Calculated properties

isotropic Eliashberg theory in r2SCAN run on B₆HfMg₂ (space group P6/mmm, #191) finished: isotropic Eliashberg T_c (r2SCAN) = 1.4 K
DFT (r2SCAN) run on BaLaVMoO6 (space group F-43m) finished: solar absorption efficiency of a flat surface = 65 %, visible light transmittance of a film 200 nm thick = 1 %, negative of the ratio of the real to the imaginary part of the permittivity at 555 nm = 0.00, reflectance at 555 nm = 20 %
r2SCAN+rVV10 run on Sn(C₂H₆)(HF)₂F₂·2H₂O(011̄) (space group P1, #1) (remark: perhaps lowered by a distortion) finished: surface energy = 0.16 J m-2
r2SCAN+rVV10 run on BiGaGe₂Te₆ (space group R3, #146) finished: formation energy from the elements = -0.17 eV per atom
DFT (r2SCAN) run on BeCu₃S₄ (space group I4̄2m, #121), spin-orbit: if heavy finished: lowest principal value of ρ_e-ph at 300 K from r2SCAN with any correction for spin-orbit interaction = 22.76 micro-ohm cm, ratio of worst-direction to best-direction resistivity in r2SCAN, after any SOC correction = 1.14, phonon-limited electrical resistivity at 77 K from the Ziman formula = 3.58 micro-ohm cm, temperature coefficient of the phonon-limited resistivity at 300 K (r2SCAN, with any spin-orbit correction) = 0.384 % per K, electron Drude lifetime τ_D at T = 300 K from r2SCAN, with spin–orbit correction if any = 15.8 fs, Drude plasma energy at the r2SCAN level, with any correction for the spin-orbit interaction = 3.53 eV
DFT (r2SCAN) run on Ga₂Mo₂Nb₃Ru₂ (space group I4/mmm, #139), spin-orbit: if heavy finished: lowest principal value of ρ_e-ph at 300 K from r2SCAN with any correction for spin-orbit interaction = 20.54 micro-ohm cm, ratio of worst-direction to best-direction resistivity in r2SCAN, after any SOC correction = 5.38, r2SCAN Ziman electron-phonon resistivity at 77 K, SOC-corrected where applicable = 3.46 micro-ohm cm, temperature coefficient of the phonon-limited resistivity at 300 K (r2SCAN, with any spin-orbit correction) = 0.375 % per K, electron Drude lifetime τ_D at T = 300 K from r2SCAN, with spin–orbit correction if any = 13.4 fs, Drude plasma energy at the r2SCAN level, with any correction for the spin-orbit interaction = 3.60 eV
Boltzmann equation in the hybrid HSE06 run on B₂N₄ScY (space group R3̄m, #166), temperature: 300 finished: average lattice thermal conductivity at 300 K from the Boltzmann transport equation (HSE06) = 22.62 W/m-K, LTC in the most thermally resistive direction at 300 K from the phonon Boltzmann equation at the HSE06 level = 20.43 W/m-K, lattice thermal conductivity anisotropy ratio κ_max/κ_min at 300 K (BTE, HSE06) = 1.32, mean frequency-normalised phonon linewidth at 300 K from HSE06 Boltzmann transport = 1.28 %, wave-like tunneling fraction of κ_L at 300 K from the Boltzmann transport equation with HSE06 = 1.76 %
DFT (r2SCAN) run on Co2Ni (space group Pnma) finished: largest local moment = 2.01 μB, J_s = 1.60 T, Fermi-level spin polarization magnitude = 68 %, energetic preference for ferromagnetism over the lowest-lying alternative ordering = 161 meV per magnetic atom